A slab cut parallel to the (100) plane of HfGe2 (t ≈ 8 Å, outermost Ge atoms replaced with Sn) was studied in DFT (PBEsol), where its work function equals 4.46 eV.

Hg2MgZn3SSe5 (Cm) was studied in PET-OMAD-S (machine-learned potential), where its transverse speed of sound in a polycrystal equals 1.819 km/s and its elastic Debye temperature equals 209.7 K.

Within r²SCAN+D3(BJ), trigonal SiGeBi2Te6 (P31m, No. 157) is found to have an energy of formation of -0.20 eV/atom.

Pd at the Cu position (next to 8 Au and 4 Zn) in monoclinic Au4Cu3Zn (C2/m, No. 12) (site fraction 1/12) was studied in HSE06 hybrid DFT, where its substitution energy equals -0.55 eV.